Computed values

Q: What does PBEsol ΔSCF on r²SCAN+rVV10 geometries give for a surface Co atom (bonded to 9 Co, and to Si of the adsorbate; level with the adsorbate-free surface's top heavy atom; one of 3 alike) beside reacted SiH2I2 (split into SiH (on Co), H (on Co) and 2 × I (on Co)) on bare Co(0001) slab (adsorbed at a surface density of 1.19 × 10¹⁴ per cm²) (remark: its lab check passed, but had no case like this; its calibration, in a metal, may not carry over; other products may be lower; about the mean of a spin-split line)?
A: The Co 2p3/2 BE (vs. E$_F$, one-point calibration to experiment) is 778.20 eV.